{"formula": "half-Heusler BiNiSc", "case": "(111) facet, terminated by Sc over Ni", "xc": "r²SCAN", "work function [eV]": 3.40}
{"formula": "cubic Zn6PtIrBa2", "sg": "Fm-3m", "case": "(100) facet, terminated by IrPtZn4 over Ba2Zn2", "xc": "r²SCAN", "work function [eV]": 4.26}
{"formula": "LuAgPb", "sg": "P-62m", "case": "(11-21) surface, ending in 2 Pb over 2 Lu", "xc": "r²SCAN", "work function [eV]": 4.14}
{"formula": "tetragonal CuNiScSi2", "sg": "I-4m2", "case": "(103) facet, terminated by Cu over Si", "xc": "r²SCAN", "work function [eV]": 4.32}
{"formula": "CoIrP", "sg": "F-43m", "case": "(111) surface, ending in Co over P", "xc": "r²SCAN", "work function [eV]": 4.28}
{"formula": "MnP-type WP", "sg": "Pnma", "case": "(100) surface, ending in P over W", "xc": "r²SCAN", "work function [eV]": 5.34}
{"formula": "orthorhombic GdSi", "sg": "Pnma", "case": "(100) facet, terminated by Gd over Si", "xc": "r²SCAN", "work function [eV]": 2.60}
{"formula": "hexagonal Ru6ScP4", "sg": "P-6m2", "case": "(10-10) facet, terminated by a half-occupied layer of Ru over 2 Ru", "xc": "r²SCAN", "work function [eV]": 4.66}